Q: What does the study of a defect (r2SCAN, against HSE06's band edges) give for interstitial Cu in Be2Al2O5 (space group C2221)?
A: The defect formation energy for a midgap Fermi level, minimized over the allowed atomic chemical potentials is 4.93 eV and the formation energy of interstitial Cu at mid-gap, referenced to elemental Cu is 4.93 eV.

Q: What does the study of a defect (r2SCAN, against HSE06's band edges) give for the hydrogen interstitial in AgAl5S8 (space group F-43m)?
A: The defect formation energy for a midgap Fermi level, minimized over the allowed atomic chemical potentials is 1.98 eV.

Q: What does the study of a defect (r2SCAN, against HSE06's band edges, with one trapped carrier's self-interaction removed) give for the hydrogen interstitial in Tl2Pd3S4 (space group Fmmm)?
A: The defect formation energy for a midgap Fermi level, minimized over the allowed atomic chemical potentials is 0.93 eV.

Q: What does the study of a defect (r2SCAN, against HSE06's band edges) give for Ca on La's site in La2Pt2O7 (space group Fd-3m)?
A: The defect formation energy for a midgap Fermi level, minimized over the allowed atomic chemical potentials is -0.11 eV.

Q: What does the study of a defect (r2SCAN+rVV10, against HSE06's band edges, with one trapped carrier's self-interaction removed) give for a silicon substitutional on phosphorus in PbSnP4N8 (space group Pc)?
A: The defect formation energy for a midgap Fermi level, minimized over the allowed atomic chemical potentials is 0.70 eV.

Task: estimate the the study of a defect (r2SCAN, against HSE06's band edges) result for the chlorine interstitial in zinc silicon nitride (space group P-42c).
Answer: defect formation energy for a midgap Fermi level, minimized over the allowed atomic chemical potentials 8.85 eV and formation energy of interstitial Cl at mid-gap, referenced to elemental Cl 6.78 eV

Q: What does the study of a defect (r2SCAN+rVV10, against HSE06's band edges) give for interstitial H in Cd2RuCl6 (space group Pnnm)?
A: The defect formation energy for a midgap Fermi level, minimized over the allowed atomic chemical potentials is 1.78 eV.

Task: estimate the the study of a defect (r2SCAN, against HSE06's band edges, with one trapped carrier's self-interaction removed) result for a potassium substitutional on barium in BaPbSe2 (space group C2/c).
Answer: defect formation energy for a midgap Fermi level, minimized over the allowed atomic chemical potentials -0.36 eV

Task: estimate the the study of a defect (r2SCAN, against HSE06's band edges, with one trapped carrier's self-interaction removed) result for a lithium substitutional on zinc in CdZnS2 (space group Pna2_1).
Answer: defect formation energy for a midgap Fermi level, minimized over the allowed atomic chemical potentials 0.18 eV

Q: What does the study of a defect (r2SCAN+rVV10, against HSE06's band edges) give for a copper substitutional on germanium in PtGe2Te2I4 (space group P-3m1)?
A: The defect formation energy for a midgap Fermi level, minimized over the allowed atomic chemical potentials is -0.46 eV.

Task: estimate the the study of a defect (r2SCAN+rVV10, against HSE06's band edges, with one trapped carrier's self-interaction removed) result for a germanium substitutional on arsenic in Ga5As3S3 (space group Pna2_1).
Answer: defect formation energy for a midgap Fermi level, minimized over the allowed atomic chemical potentials 0.73 eV

Task: estimate the the study of a defect (r2SCAN, against HSE06's band edges, with one trapped carrier's self-interaction removed) result for a gallium substitutional on germanium in AgInGeS4 (space group Pna2_1).
Answer: defect formation energy for a midgap Fermi level, minimized over the allowed atomic chemical potentials 0.54 eV

Q: What does the study of a defect (r2SCAN, against HSE06's band edges) give for a potassium substitutional on strontium in SrB2S4 (space group Cccm)?
A: The defect formation energy for a midgap Fermi level, minimized over the allowed atomic chemical potentials is 0.11 eV.

Task: estimate the the study of a defect (r2SCAN+rVV10, against HSE06's band edges) result for interstitial H in Ga2SbAsSe2 (space group P3m1).
Answer: defect formation energy for a midgap Fermi level, minimized over the allowed atomic chemical potentials 1.24 eV

Task: estimate the the study of a defect (r2SCAN, against HSE06's band edges) result for interstitial H in TlScS2 (space group P63/mmc).
Answer: defect formation energy for a midgap Fermi level, minimized over the allowed atomic chemical potentials 1.53 eV

Q: What does the study of a defect (r2SCAN, against HSE06's band edges) give for the hydrogen interstitial in potassium metavanadate (space group Pbcm)?
A: The defect formation energy for a midgap Fermi level, minimized over the allowed atomic chemical potentials is 0.09 eV.

Q: What does the study of a defect (r2SCAN+rVV10, against HSE06's band edges) give for the hydrogen interstitial in Al4AsP3 (space group P3m1)?
A: The defect formation energy for a midgap Fermi level, minimized over the allowed atomic chemical potentials is 1.98 eV.

Task: estimate the the study of a defect (r2SCAN+rVV10, against HSE06's band edges) result for the hydrogen interstitial in TaS2Cl2 (space group P-1).
Answer: defect formation energy for a midgap Fermi level, minimized over the allowed atomic chemical potentials 1.19 eV

Q: What does the study of a defect (r2SCAN, against HSE06's band edges) give for the ruthenium interstitial in SrNdAlGeO6 (space group C2/c)?
A: The defect formation energy for a midgap Fermi level, minimized over the allowed atomic chemical potentials is 8.10 eV and the formation energy of interstitial Ru at mid-gap, referenced to elemental Ru is 8.10 eV.

Q: What does the study of a defect (r2SCAN+rVV10, against HSE06's band edges) give for the hydrogen interstitial in Cs2SiSe3 (space group C2/m)?
A: The defect formation energy for a midgap Fermi level, minimized over the allowed atomic chemical potentials is 1.27 eV and the ΔE_form(H_i, q = +1) at the VBM is 0.29 eV.

Task: estimate the the study of a defect (r2SCAN+rVV10, against HSE06's band edges) result for Zn on Ga's site in GaC2H6TeBr (space group P1).
Answer: defect formation energy for a midgap Fermi level, minimized over the allowed atomic chemical potentials 0.52 eV

Task: estimate the the study of a defect (r2SCAN, against HSE06's band edges) result for interstitial Li in Th3HfO8 (space group P21/c).
Answer: defect formation energy for a midgap Fermi level, minimized over the allowed atomic chemical potentials -0.38 eV and formation energy of interstitial Li at mid-gap, referenced to elemental Li -0.86 eV

Q: What does the study of a defect (r2SCAN, against HSE06's band edges, with one trapped carrier's self-interaction removed) give for a gallium substitutional on germanium in BeGeN2 (space group Pna2_1)?
A: The defect formation energy for a midgap Fermi level, minimized over the allowed atomic chemical potentials is 0.24 eV.

Q: What does the study of a defect (r2SCAN+rVV10, against HSE06's band edges) give for a chlorine substitutional on sulfur in Ag4TiSnS6 (space group P3)?
A: The defect formation energy for a midgap Fermi level, minimized over the allowed atomic chemical potentials is -0.30 eV.

Q: What does the study of a defect (r2SCAN, against HSE06's band edges) give for the hydrogen interstitial in Ag2GeS3 (space group Cmc2_1)?
A: The defect formation energy for a midgap Fermi level, minimized over the allowed atomic chemical potentials is 1.07 eV.

Q: What does the study of a defect (r2SCAN+rVV10, against HSE06's band edges) give for a calcium substitutional on potassium in Cs3KAu2Br2 (space group P4/mmm)?
A: The defect formation energy for a midgap Fermi level, minimized over the allowed atomic chemical potentials is 0.08 eV.

Task: estimate the the study of a defect (r2SCAN, against HSE06's band edges) result for a calcium substitutional on lanthanum in Li3La4CuO4Te4 (space group P-42m).
Answer: defect formation energy for a midgap Fermi level, minimized over the allowed atomic chemical potentials -0.43 eV

Task: estimate the the study of a defect (r2SCAN, against HSE06's band edges) result for the hydrogen interstitial in tin(II) oxysulfate (space group P-42_1c).
Answer: defect formation energy for a midgap Fermi level, minimized over the allowed atomic chemical potentials 1.73 eV

Q: What does the study of a defect (r2SCAN, against HSE06's band edges, with one trapped carrier's self-interaction removed) give for a sodium substitutional on beryllium in LiBe2InSe4 (space group I-4)?
A: The defect formation energy for a midgap Fermi level, minimized over the allowed atomic chemical potentials is 0.97 eV.

Task: estimate the the study of a defect (r2SCAN+rVV10, against HSE06's band edges) result for Zn on In's site in In7AsP6 (space group Cmc21).
Answer: defect formation energy for a midgap Fermi level, minimized over the allowed atomic chemical potentials 0.22 eV

Q: What does the study of a defect (r2SCAN+rVV10, against HSE06's band edges, with one trapped carrier's self-interaction removed) give for S on Cl's site in Rb3As2Cl9 (space group P-3m1)?
A: The defect formation energy for a midgap Fermi level, minimized over the allowed atomic chemical potentials is 0.04 eV, the acceptor-related photoluminescence band maximum ħω_max is 1.62 eV and the classical carrier capture barrier ΔEb is 1.07 eV.

Task: estimate the the study of a defect (r2SCAN, against HSE06's band edges) result for interstitial H in Cu4TiTe4 (space group I-42m).
Answer: defect formation energy for a midgap Fermi level, minimized over the allowed atomic chemical potentials 1.83 eV